Simulation summary

## Si₃N₄(0001) (β phase) covered by NH₂ at 6.0 per nm² and NH at 6.0 per nm², etch step (*N)2SiF2 + H2O(g) → (*N)SiF2(OH) + *NH (H2O breaking the Si-N back bond; once the site has reacted with 1 HF; the site also has a dative bond to *NH2), 1.50 nm² cell
r²SCAN+rVV10 results
remark: not checked against measurements
E_ads before reaction (negative = bound): -0.62 eV
reaction energy ΔEr from the isolated reactants to the product: -0.68 eV

## hydrogen-passivated Si(100)-2×1 surface with one H bonded to each dimer Si atom, reaction Si-H* + SiH3(NSi2H6) → Si-SiH3* + disilazane (ligand exchange on a hydrogen-ended surface), 1.18 nm² cell
rev-vdW-DF2//r²SCAN+rVV10 results
remark: not checked against measurements
adsorption energy E_ads of the reactant (negative = exothermic): -0.49 eV
final-state energy with the by-product desorbed, referenced to the isolated reactants: 0.17 eV
reaction energy from isolated reactants to adsorbed products (before desorption): -0.13 eV
desorption energy of the gaseous byproduct: 0.30 eV

## Si₀.₅Ge₀.₅(100) surface with OH on the Si atom and H on the Ge atom of every dimer, on alternating sides of the dimer row, etch step (*Ge)(*GeH)(*Si)Si(OH) + H2O(g) → (*GeH)(*Si)Si(OH)2 + *GeH (H2O breaking the Si-Ge back bond), at the Si that starts bonded to O at 1.66, Si at 2.36, Ge at 2.39 and Ge at 2.47 Å, whose 2.39 Å bond breaks, 1.22 nm² cell
RPBE//r²SCAN+rVV10 results
remark: not checked against measurements; one random arrangement of the alloy
adsorption energy E_ads before reaction (negative = exothermic): -0.26 eV
energy of the product state with respect to the non-interacting reactants: 0.30 eV
energy change on forming the product from the separated reactants at the most favourable site identified: 0.23 eV

## amorphous SiO2 with 4.1 F per nm², ligand transfer F* + AlCl(CH3)2 → Cl* + AlF(CH3)2, which hands Cl to a top Si atom (originally bonded to 3 O and 1 F), 1.45 nm² cell
RPBE//r²SCAN+rVV10 results
remark: not checked against measurements; one patch of a glass that a learned potential made
E_ads before reaction (negative = bound): 0.12 eV
energy change of reaction, separated reactants to products after desorption: 0.31 eV

## Ge(100)-(2×1), with one H on each dimer atom, etch step (*Ge)2(*GeH)GeH + N2O(g) → (*Ge)(*GeH)GeH-O-*Ge + N2(g) (N2O inserting O into the Ge-Ge back bond), 1.28 nm² cell
HSE06-D3(BJ)//r²SCAN+rVV10 results
remark: not checked against measurements
E_ads before reaction (negative = bound): -0.20 eV

## 4H-SiC(0001):H, reaction SiH3(g) + H* → SiH4(g) (abstraction by a radical) at a surface Si atom, 0.98 nm² cell
HSE06-D3(BJ)//r²SCAN+rVV10 results
remark: not checked against measurements
E_ads before reaction (negative = bound): -0.24 eV
energy change on going from the separated reactants to the separated products: -0.04 eV
reaction energy from separated reactants to adsorbed products, before desorption: -0.23 eV
desorption energy E_des (gaseous product): 0.19 eV

## clean (001)-oriented slab of monoclinic HfO₂, etch step CH2F2(g) → CH2F (on 1 Hf and 1 O) + F (on 2 Hf) (CH2F2 breaking its C-F bond), 1.06 nm² cell
HSE06-D3(BJ)//r²SCAN+rVV10 results
remark: not checked against measurements; the surface is metastable, as it has a lower form
E_ads before reaction (negative = bound): -0.66 eV
reaction energy ΔEr from the isolated reactants to the product: -3.33 eV